{"formula": "InYAl₂N₄", "sg": "P3m1, #156", "case": "neutral interstitial indium, +3% biaxial strain in the (0001) plane of the ordered structure, 32-atom supercell, referenced to the pure elements", "xc": "HSE06", "remark": "doubtful: it includes the strain energy of another functional's geometry", "formation energy [eV]": 4.88}
{"formula": "RaThN₂", "sg": "P6₃/mmc, #194", "case": "neutral radium vacancy, 32 atoms per supercell, pure elements as reference", "xc": "r²SCAN", "formation energy [eV]": 3.24}
{"formula": "SrCaZn₂As₃", "sg": "P1̄, #2", "case": "neutral calcium vacancy, 28 atoms per supercell, pure elements as reference", "xc": "r²SCAN+SOC", "remark": "doubtful: it includes the strain energy of another functional's geometry", "formation energy [eV]": 3.99}
{"formula": "Hf₇TiC₈", "sg": "P4/mmm, #123", "case": "neutral oxygen at an interstitial site, 32 atoms per supercell, pure elements as reference", "xc": "MACE-MPA-0 (machine-learned potential)", "formation energy [eV]": 0.14}
{"formula": "SrPtGa₆", "sg": "P4/mmm, #123", "case": "neutral gallium vacancy (9-fold site), 32 atoms per supercell, pure elements as reference", "xc": "LDA", "remark": "doubtful: it includes the strain energy of another functional's geometry", "formation energy [eV]": 1.59}
{"formula": "VW₂TaS₈", "sg": "P3m1, #156", "case": "neutral oxygen at an interstitial site, 36 atoms per supercell, pure elements as reference", "xc": "HSE06+D3(BJ)", "remark": "doubtful: it includes the strain energy of another functional's geometry", "formation energy [eV]": 0.65}
{"formula": "SnSi₅CGe₅", "sg": "Pmm2, #25", "case": "neutral tin vacancy, 48 atoms per supercell, pure elements as reference", "xc": "r²SCAN+SOC", "remark": "doubtful: it includes the strain energy of another functional's geometry", "formation energy [eV]": 0.14}
{"formula": "ZrPd₄Zn₅", "sg": "P4/mmm, #123", "case": "neutral zirconium vacancy, 40 atoms per supercell, pure elements as reference", "xc": "PBEsol", "remark": "doubtful", "formation energy [eV]": 2.33}
{"formula": "Cd₂InSbO₆", "sg": "R3, #146", "case": "neutral antisite antimony on the cadmium sublattice (6-fold site), 30 atoms per supercell, pure elements as reference", "xc": "BLYP", "remark": "doubtful: it includes the strain energy of another functional's geometry", "formation energy [eV]": 1.78}
{"formula": "BeCd3Zn2Te6", "sg": "P1", "case": "neutral Li interstitial, 24-atom cell, from the pure elements", "xc": "PBEsol", "remark": "doubtful", "formation energy [eV]": 0.33}
{"formula": "V₈GaC₄", "sg": "P1̄, #2", "case": "neutral carbon vacancy (site 2 of 2), 26 atoms per supercell, pure elements as reference", "xc": "HSE06", "remark": "doubtful: it includes the strain energy of another functional's geometry", "formation energy [eV]": 2.81}
{"formula": "ZnInGaSe₃Te", "sg": "P1, #1", "case": "neutral antisite tellurium on the selenium sublattice (site 3 of 3), 35 atoms per supercell, pure elements as reference", "xc": "HSE06", "remark": "doubtful: it includes the strain energy of another functional's geometry", "formation energy [eV]": 0.54}
{"formula": "Ge₈S₃Se₄Te", "sg": "Pm, #6", "case": "neutral antisite selenium on the sulfur sublattice (site 3 of 3), 32 atoms per supercell, pure elements as reference", "xc": "optB86b-vdW", "remark": "doubtful: it includes the strain energy of another functional's geometry", "formation energy [eV]": 0.27}
{"formula": "Nb3VN4", "sg": "P3m1", "case": "neutral N vacancy (site 3 of 4), 32-atom cell, from the pure elements", "xc": "SevenNet-0 (machine-learned potential)", "formation energy [eV]": 1.91}
{"formula": "BaCaCuAl", "sg": "R3m", "case": "neutral Ca-on-Ba antisite, 28-atom cell, from the pure elements", "xc": "r²SCAN+rVV10", "formation energy [eV]": -0.09}
{"formula": "LiReO₃", "sg": "R3c, #161", "case": "neutral antisite rhenium on the lithium sublattice, 40 atoms per supercell, pure elements as reference", "xc": "PET-MAD-S 1.6 (machine-learned potential)", "formation energy [eV]": 3.85}
{"formula": "TaAl₇", "sg": "Fm3̄m, #225", "case": "neutral aluminum vacancy (next to 12 Al), Al-rich case, periodic cell with 64 atoms", "xc": "SG4", "remark": "doubtful", "formation energy [eV]": 0.09}
{"formula": "Cd7HgS7Se", "sg": "R3m", "case": "neutral Se-on-S antisite (site 3 of 7), 48-atom cell, from the pure elements", "xc": "LDA", "remark": "doubtful: it includes the strain energy of another functional's geometry", "formation energy [eV]": 0.20}
{"formula": "Cd5SSe3Te", "sg": "Cm", "case": "neutral Se vacancy (site 2 of 3), 30-atom cell, from the pure elements", "xc": "PET-MAD-S 1.6+D3(BJ) (machine-learned potential)", "formation energy [eV]": 3.06}
{"formula": "titanium monotelluride", "sg": "I4₁md, #109", "case": "neutral carbon at an interstitial site, Ti-rich case, periodic cell with 36 atoms", "xc": "HSE06", "remark": "doubtful: it includes the strain energy of another functional's geometry", "formation energy [eV]": 1.93}
{"formula": "Sr₂SnSb₂", "sg": "P4/mbm, #127", "case": "neutral antisite antimony on the tin sublattice, 30 atoms per supercell, pure elements as reference", "xc": "PET-OMat-S (machine-learned potential)", "formation energy [eV]": 0.03}
{"formula": "Nb₂GaN", "sg": "P6₃/mmc, #194", "case": "neutral antisite niobium on the gallium sublattice, 32 atoms per supercell, pure elements as reference", "xc": "SevenNet-l3i5 (machine-learned potential)", "formation energy [eV]": 1.15}
{"formula": "WPdNi2Ge2", "sg": "P4mm", "case": "neutral B interstitial, 24-atom cell, from the pure elements", "xc": "r²SCAN+rVV10", "formation energy [eV]": 0.95}
{"formula": "ZrRh₅Si", "sg": "P4/mmm, #123", "case": "neutral antisite rhodium on the silicon sublattice, 28 atoms per supercell, pure elements as reference", "xc": "r²SCAN", "formation energy [eV]": 4.62}